1. monoclinic cesium lithium chloride (CsLiCl2) (space group C2/c, no. 15): r²SCAN+rVV10 density ρ 3.03 g cm⁻³, formation energy ΔE_cp relative to the most competing phases 2 meV per atom, cohesion energy 3.49 eV atom⁻¹
2. rhombohedral bismuth mercury fluoride (Bi2HgF8) (space group R-3m, no. 166): r2SCAN meta-GGA density ρ 8.68 g cm⁻³, formation energy ΔE_cp relative to the most competing phases 34 meV per atom, cohesion energy 3.40 eV atom⁻¹
3. orthorhombic strontium calcium lutetium oxide (SrCaLu2O5) (space group Cmcm, no. 63): DFT (PBE) density ρ 7.11 g cm⁻³, formation energy ΔE_cp relative to the most competing phases 18 meV per atom, cohesion energy 6.26 eV atom⁻¹
4. monoclinic RuO2F (space group C2/c, no. 15): r2SCAN meta-GGA density ρ 5.41 g cm⁻³, formation energy ΔE_cp relative to the most competing phases 79 meV per atom, cohesion energy 4.45 eV atom⁻¹
5. Mg2Si (space group P-62m): DFT (PBE) density ρ 2.15 g cm⁻³, formation energy ΔE_cp relative to the most competing phases 57 meV per atom, cohesion energy 2.62 eV atom⁻¹, Fermi-level density of states 0.23 per eV per atom [lab value: Mg2Si (fluorite, Fm-3m): density 1.95 g/cm³ (calculated from lattice constant)]
6. Mn6Pt7Ga2 (space group I4mm): r2SCAN meta-GGA density ρ 13.24 g cm⁻³, formation energy ΔE_cp relative to the most competing phases 59 meV per atom, cohesion energy 5.00 eV atom⁻¹, Fermi-level density of states 0.19 per eV per atom
7. triclinic gadolinium thorium oxide (Gd2Th5O13) (space group P1, no. 1): r2SCAN meta-GGA density ρ 9.25 g cm⁻³, formation energy ΔE_cp relative to the most competing phases 34 meV per atom, cohesion energy 7.78 eV atom⁻¹
8. orthorhombic CsCaP3O9 (space group Pnma, no. 62): r²SCAN+rVV10 density ρ 2.90 g cm⁻³, formation energy ΔE_cp relative to the most competing phases -8 meV per atom, cohesion energy 5.48 eV atom⁻¹